compound & space group & system & method & remark & result \\
\hline
bare WC(0001), ending in W & - & ordered monolayer of the carboxylic acid C11H5F17O2 (R-COOH → RCOO* + ½ H2, R = 1H,1H,2H,2H-perfluorodecyl), 3.42 molecules per nm², 1 per cell & optB88-vdW on rev-vdW-DF2 geometries & not checked against measurements; a carboxylate has bent over, and binds through its carbon too & monolayer formation energy per molecule from the uncoated substrate and the vapor (negative values favorable) -2.98 eV \\
(CH3)2NNH2* dissociation to CH3N(CH2)NH2* + H* on CO/Rh(111) with 9.9 CO species/nm² & - & lateral cell area: 1.01 nm² & optB88-vdW//rev-vdW-DF2 & the same calculation in rev-vdW-DF2 missed its lab check on clean surfaces' barriers; the layer rearranges into a higher form than its reference, and a lower one may exist; any barrier to entering the layer is left out & transition-state energy referenced to the vapour-phase reactant -0.84 eV \\
hydroxylated wurtzite ZnO(0001), with 5.6 bridging OH per nm² & - & etch step *Zn + *OH + HF(g) + HF(g) → *Zn-F + HF(g) + H2O(g) (HF turning OH into H2O, with a second HF as the proton's relay), 1.08 nm² cell & HSE06-D3(BJ)//r2SCAN+rVV10 & not checked against measurements; the polar slab has an unscreened field & energy of reaction for infinitely separated reactants and products -0.42 eV; reaction energy ΔE at the most favourable site found (isolated reactants to isolated products) -0.49 eV \\
non-crystalline InGaZnO4 carrying 6.9 OH per nm² of surface & - & surface O atom (bonded to H and In, and to Zn of the adsorbate; donating an H bond to O; 2.1 Å below the adsorbate-free surface's top heavy atom) beside the adsorbed product of the step O-H* + O-ZnEt* → (O)2Zn* + C2H6 (earlier: ZnEt2 binds at O-H and loses Et as C2H6), surface coverage 0.86 nm⁻² & r2SCAN on r2SCAN+rVV10 geometries & one small patch, and a learned potential made the glass; the surface is metastable, as it has a lower form; the product may have lower forms & O Bader charge (ground state) -1.32 e; final-state Bader charge of O, including the core-hole charge -0.92 e \\
gas-phase ligand exchange ScCp2Cl + GeH4 → ScHCp2 + GeH3Cl & - & - & ωB97X-D3(BJ) & - & Sc-H bond length in the first product (bond formed by the reaction) 1.82 angstrom; Mayer bond order of the new Sc-H bond in the first product 0.96; q_Sc (Hirshfeld, product 1) 0.40 e; Ge-Cl distance (new bond, second product) 2.15 angstrom; MBO(Ge–Cl) for the new bond in the second product 1.01; q(Ge) (Hirshfeld, second product) 0.33 e \\
pristine Ta(110) & - & surface Ta atom (bonded to 10 Ta, and to 2 C and W of the adsorbate; 0.1 Å above the adsorbate-free surface's top heavy atom) beside reacted W(CO)6 (split into C5O5W (on Ta) and CO (on Ta)), surface coverage 0.81 nm⁻² & RPBE ΔSCF on r2SCAN+rVV10 geometries & its lab check passed, but had no case like this; other products may be lower & Ta 4f7/2 BE (vs. EF, one-point calibration to experiment) 22.26 eV; XPS chemical shift of Ta 4f7/2 from the substrate component 0.70 eV \\
the reaction Ir(MeCp)(cod)* → Ir(cyclo[CCH2CH2CHCHCH2CH2CH])(MeCp)* + H* on Ir(211) precovered with 7.7 CO per nm² & - & 1.82 nm² cell, cod: 1,5-cyclooctadiene & harmonic transition-state theory on optB88-vdW//rev-vdW-DF2 & the same calculation in rev-vdW-DF2 missed its lab check on clean surfaces' barriers; may be too fast, as any rise to the separated fragments isn't counted & log10 k_fwd (s⁻¹) at 200 °C -2.4; log10 k_fwd (s⁻¹) at 300 °C -0.1; log10 k_fwd (s⁻¹) at 400 °C 1.5; decadic logarithm of the reactive sticking coefficient at 300 °C in the absence of blocking by the layer -6.9 \\
clean Si0.75Ge0.25(001)-(2×1) surface & - & band of the antisymmetric deformation of GeH3 bonded to Si (2 modes per cell) at the reacting site after the step GeH4(g) → GeH3* + H* (at the two atoms of one dimer (bare Si and bare Si)), A_cell = 2.4 nm² & DFT-PBEsol & not checked against measurements; the product may have lower forms & absolute IR intensity A per cell (E-field perpendicular to the surface) 1.8 km/mol \\
the aqueous oxidation of the Ge-Ge bond of Ge(OGeH3)(GeH3)2-GeH3 (a cluster model of germanium under its native oxide) by H2O2 & - & 3 further explicit waters, etchant at 1 mol/L, one-step oxidation & ωB97M-V/SMD//B3LYP-D4 & this method missed its lab check; the change with temperature is unreliable; ωB97M-V's barriers for Ge and SiGe are far above those from measured etch rates & Gibbs free energy of activation ΔG‡ at 80 °C for the greatest climb from the reactants or any previously reached minimum 158.9 kJ mol⁻¹; log10 k (Eyring, per bond, k in s⁻¹, 80 °C, 1 M etchant) -10.6 \\
amorphous Ga-Zn-O with Ga:Zn = 1:1 & - & O atom (bonded to 1 Ga and 2 Zn; 3.13 Å from the defect) at interstitial H (charge -1; as H on metal; nearest metals Zn at 1.7 Å, Zn at 1.7 Å, Ga at 2.6 Å, Ga at 3.0 Å and Zn at 3.4 Å) & DFT (r2SCAN) & not checked against measurements; a learned potential made the glass; the structure isn't a minimum in HSE06; usually not the lowest form at this charge; without the cell's charged background, about 0.2 eV higher per unit of positive charge; with the core hole its sign may differ & initial-state O 1s core-level binding energy shift relative to the O average in the defect-free film -0.35 eV; initial-state O 1s core-level shift (CLS) from the same atom's binding energy in the pristine structure 0.02 eV \\
(2×2) reconstruction of clean InAs(111)B & - & reaction H2(g) → H* + H* (dissociative adsorption) at two atoms of one trimer (bare As and bare As), lateral cell area of 1.92 nm² & rev-vdW-DF2//r2SCAN+rVV10 & not checked against measurements & adsorption energy before reaction (negative if bound) -0.03 eV; E_rxn (product vs. separated reactants) 0.26 eV \\
F-Si(100) surface (2×1, 1 F on each dimer atom) & - & etch step (*Si)2(*SiF)SiF + HF(g) → (*Si)2SiF2 + *SiHF (HF breaking the Si-Si dimer bond; biaxially strained by +2%), 1.23 nm² slab model & r2SCAN+rVV10 & not checked against measurements & reactant adsorption energy (negative if bound) -0.43 eV \\
ordered Hf0.5Zr0.5O2 & Pc & Y_Zr–La_Zr center, polar orthorhombic phase, Hf and Zr in alternate (001) planes, charge -1, spin 1/2, about C1 symmetry, nucleus: Hf with 7 O at 2.03 to 2.29 Å, 4.04 Å from the atom with the most spin & PBEsol on HSE06 geometries & this charge is never the stable one; the isotropic part lacks core polarization & ¹⁷⁷Hf isotropic hyperfine parameter a_iso 13.4 MHz; axial part (A∥ − A_iso)/2 of the ¹⁷⁷Hf hyperfine tensor 5.10 MHz \\
polar orthorhombic (Pca21) HfO2 with La on 6.25% of the cation sites and V on 6.25% of the cation sites & - & zero stress, single Hf28La2V2O64 SQS, homogeneous polarization switching via the tetragonal phase & DFT (LDA) & not checked against measurements; the tetragonal structure is distorted & energy barrier for polarization reversal 23.7 meV per formula unit; ΔE between final and initial polarization states, E_final − E_initial, with dopants kept on their original sites -3.5 meV per formula unit; half of the polarisation reversal 2P_s along the c-axis 48.6 μC cm⁻² \\
GaAs (gallium arsenide) & - & v_Ga–S_As center, lowest-energy structure taken separately for each charge & hybrid DFT (HSE06) & - & Ω_rel for q = -2 with EF at the valence-band maximum -16.9 Å^3; relaxation volume in charge state -2 with the Fermi level at the conduction band minimum -54.4 Å^3; gradient of formation energy against tensile biaxial strain, (001) plane, charge -2, p-type limit (EF at VBM) 87 meV/%; rate of change of the formation energy with uniaxial-stress tensile strain along [110], q = -2, Fermi energy at the valence band edge, lowest value over orientations 34 meV/%; max. dE_f/dε over orientations (uniaxial stress ∥ [110], tensile ε > 0, q = -2, EF = E_VBM) 51 meV/% \\
α-quartz silica & P3221 & Li_i–C_O center, charge 0, spin 1/2, about C1 symmetry, nucleus: Li with 4 O at 1.74 to 2.16 Å, part of the defect, 4.69 Å from the atom with the most spin & DD-PBE0 on HSE06 geometries & - & isotropic HFCC of ⁷Li -0.07 MHz; dipolar HFCC A_dip of ⁷Li (A∥ = A_iso + 2A_dip) 0.27 MHz; ⁷Li quadrupole coupling constant (QCC) 0.30 MHz; spin density integrated over the atom's Voronoi cell 0.000 electrons \\
RhSi (rhodium silicide) & Pnma & Sn_Rh & PBEsol on r2SCAN geometries & not checked against measurements & solution energy of Sn relative to bulk Sn and bulk Rh 3.47 eV \\
amorphous In-Ga-Zn oxide (In:Ga:Zn = 5:1:6) & - & O atom (neighbours Zn at 1.88 Å (which has 4 O), Zn at 1.95 Å (4 O), In at 2.14 Å (4 O); 2.34 Å from the defect) at an O vacancy with one H 2.6 Å away (charge -1; as H on metal; the missing O was bonded to 2 In and 2 Zn; the metals nearest to the vacant site are In at 1.6 Å, In at 1.9 Å, Zn at 2.6 Å, Zn at 2.7 Å and Zn at 2.9 Å) & HSE06 on r2SCAN geometries & such values missed their lab check; a learned potential made the glass; it may ionize in a larger cell; metals trap two of the electrons, and in HSE06 such forms are almost never as stable as charge +1 & electric quadrupole coupling constant C_Q of the O-17 nucleus 4.48 MHz; quadrupolar asymmetry parameter ηQ 0.36 \\
clean In0.5Ga0.5As(110) & - & surface In atom (bonded to 2 As, and to F and Cl of the adsorbate; 0.7 Å below the adsorbate-free surface's top heavy atom) beside reacted ClF3 (split into Cl (on As and In), F (on Ga), F (on In) and F (on Ga and In)), surface coverage 0.69 nm⁻² & r2SCAN on r2SCAN+rVV10 geometries & the alloy is an ordered stand-in; other products may be lower & In Bader charge (ground state) 1.09 e; final-state Bader charge of In, including the core-hole charge 1.26 e \\
buckled-dimer Si0.5Ge0.5(100)p(2×2) surface without adsorbates & - & surface Si atom (bonded to 3 Ge, and to C of the adsorbate; 0.4 Å below the adsorbate-free surface's top heavy atom) beside reacted GaEt3 (split into C4H10Ga (on Ge) and C2H5 (on Si)), surface coverage 0.82 nm⁻² & r2SCAN ΔSCF on r2SCAN+rVV10 geometries & its lab check passed, but had no case like this; one random arrangement of the alloy; other products may be lower & binding energy Eb of the silicon 2p3/2 level with respect to the vacuum level of the surface without adsorbates (calibrated to one measured line) 104.24 eV; XPS chemical shift of Si 2p3/2 from the substrate component 0.03 eV; initial-state contribution to the substrate-referenced silicon 2p3/2 binding-energy shift -0.12 eV; Si 2p3/2 core-level shift from the substrate line (final-state part only) 0.15 eV \\
subsurface interstitial N under the Sc-terminated ScSi(010) surface & - & axes c < a < b, 1.7 N atoms/nm², most stable site up to 2.15 Å deep & BEEF-vdW on rescaled rev-vdW-DF2 geometries & the same calculation in rev-vdW-DF2 missed its lab check on pure metals & energy of absorption per N atom from NH3 gas with release of 3/2 H2 gas (negative if exothermic) 0.59 eV \\
α-Al2O3 & R-3c & Te on O's site, net spin 0 μB at charge 0 and 1 μB at charge -1 & hybrid DFT (HSE06) & one charge is never the lowest (negative U); one vibration describes it poorly; from an extrapolated curve; such barriers missed their lab check, and real ones can be far lower & Eb,n (classical, CC diagram, q = 0 before capture) 0.72 eV; non-radiative electron-capture barrier by Marcus theory, starting from charge state 0 0.59 eV \\
8-formula-unit BaTiO3 perovskite supercell with 2 La substituted for Ba and 2 Ga for Ti & - & one SQS realization, zero-stress geometry, s.g. Cm & DFT (LDA) & not checked against measurements & calculated electronic band gap 1.95 eV \\
amorphous In-Ga oxide (In:Ga = 2:1) & - & O atom (neighbours Ga at 1.86 Å (which has 4 O), Ga at 1.88 Å (4 O), In at 2.08 Å (5 O); 1.87 Å from the defect) at an O vacancy (charge +2; the missing O was bonded to 3 In and 1 Ga; nearest metals Ga at 2.1 Å, In at 2.4 Å, In at 2.6 Å, Ga at 3.2 Å and In at 3.3 Å) & LAK with a full core hole on r2SCAN geometries & such values missed their lab check; a learned potential made the glass & change in oxygen K-edge X-ray absorption onset energy from that of the same atom without the defect 0.39 eV; defect-induced shift of the same atom's O K-edge absorption centroid 0.03 eV \\